DFT results

AtI (space group Cmcm) was studied in r2SCAN shifted to the HSE06 gap+SOC, where its computed absorption edge offset above Eg equals 0.58 eV, its energy at which direct absorption first reaches 10 per micrometre equals 2.05 eV, its absorption coefficient at 589 nm from direct transitions equals 20 per μm and its ideal solar cell efficiency for a 0.5 μm thick absorber with direct absorption only equals 15.3 %.
Within r2SCAN+rVV10, Cs6RaBr8 (space group R-3) is found to have an energy offset between the first and second valence bands of 0.00 eV.
Within r2SCAN+SOC, silver bismuth aluminum sulfide (Ag₂BiAlS₄) (space group Pmn2₁, no. 31) is found to have a VB spin splitting of 0.00 meV and a magnitude of the conduction-band spin splitting of 91 meV.
Within DFT (r2SCAN), the Ni-Rh compound Ni₇Rh₃ (space group C2/m, no. 12) is found to have a computed bandgap energy of 0.00 eV.
C₁₀H₁₃ClN₄O (space group Cc, no. 9) was studied in r2SCAN+SOC, where its VB spin splitting equals 0.00 meV and its magnitude of the conduction-band spin splitting equals 0.00 meV.
copper zirconium telluride (CuZr₄Te₈) (space group F4̄3m, no. 216) was studied in r2SCAN+rVV10, where its electric field gradient Vzz at Cu equals 0.00 ×10²¹ V/m², its electric field gradient Vzz at Zr equals 3.28 ×10²¹ V/m², its Zr-site field-gradient asymmetry parameter equals 0.00, its magnitude of CQ(Zr) equals 14.0 MHz and its maximum zirconium nuclear quadrupole resonance (NQR) frequency equals 4.19 MHz.
the In-Sn-Bi compound In₈Sn₂Bi (space group C2/m, no. 12) was studied in DFT (r2SCAN), where its energy width ΔE of the hyperbolic window equals 0.00 eV and its interband ε2 averaged over 800–2500 nm equals 91.
lithium strontium rhodium fluoride (LiSrRhF₆) (space group P312, no. 149) was studied in DFT (r2SCAN), where its shear modulus of elasticity equals 23.6 GPa, its Young's modulus of elasticity equals 62.8 GPa, its Poisson's ratio ν equals 0.33, its D_calc equals 4.16 g/cm^3, its bulk modulus under hydrostatic loading equals 62.3 GPa and its universal elastic anisotropy index equals 1.7.
Within DFT (r2SCAN), the Cu-In-Ga compound CuInGa (space group F4̄3m, no. 216) is found to have a 3d orbital population per Cu atom (occupied states) of 9.7, a Cu 3d-band center vs. EF (occupied states) of -3.73 eV, a 5s orbital population per In atom (occupied states) of 1.1, an In 5s-band center vs. EF (occupied states) of -5.79 eV, a 5p orbital population per In atom (occupied states) of 2.0 and an In 5p-band center vs. EF (occupied states) of -3.77 eV.
C15H10BrFO3S (space group P-1) was studied in r2SCAN+rVV10, where its energy offset between the first and second valence bands equals 0.12 eV.
Within DFT (r2SCAN), Ta5Nb4Al (space group C2/m) is found to have an average QTAIM atomic volume of Ta of 18.8 Å^3, an average QTAIM atomic volume of Nb of 17.2 Å^3 and an average QTAIM atomic volume of Al of 14.9 Å^3.
Within DFT (r2SCAN), the Ba-Ni-Ga compound Ba₃Ni₂Ga₉ (space group Immm, no. 71) is found to have an average QTAIM atomic volume of Ba of 27.0 Å^3, an average QTAIM atomic volume of Ni of 16.8 Å^3 and an average QTAIM atomic volume of Ga of 21.3 Å^3.
Within r2SCAN+rVV10, Ba2Cd2O2SeS (space group P3m1) is found to have a mh* (ab plane) of 0.76 mₑ and a hole effective mass along [001] of 33 mₑ.
Within DFT (r2SCAN), the Zr-Ga compound Zr₃Ga₇ (space group C2/m, no. 12) is found to have a σ_abs/V for a small spherical nanoparticle in water at λ = 400–700 nm of 11 μm²/μm³ and a σ_abs/V for a small spherical nanoparticle in water at λ = 700–1350 nm of 4.6 μm²/μm³.
BiGaO4 (space group Cmmm) was studied in DFT (r2SCAN), where its Bi 6s projected DOS at the Fermi level (states/eV per Bi atom) equals 0.001, its Bi 6p projected DOS at the Fermi level (states/eV per Bi atom) equals 0.00, its Ga 4s projected DOS at the Fermi level (states/eV per Ga atom) equals 0.00, its Ga 4p projected DOS at the Fermi level (states/eV per Ga atom) equals 0.00 and its O 2p projected DOS at the Fermi level (states/eV per O atom) equals 0.012.
HP-Bi₂O₃ (space group P31c, no. 159) was studied in r2SCAN shifted to the HSE06 gap, where its static refractive index n(0) equals 2.48, its optical permittivity ε_opt equals 6.13, its refractive index at a wavelength of 589 nm equals 2.62, its long-wavelength refractive-index anisotropy equals 0.021, its birefringence value (Δn) at λ = 589 nm equals 0.032 and its energy at which direct absorption first reaches 1 per micrometre equals 2.79 eV. When Bi2O3 (monoclinic, P21/c) is measured, the refractive index is 2.45 (at 589 nm, only one index listed).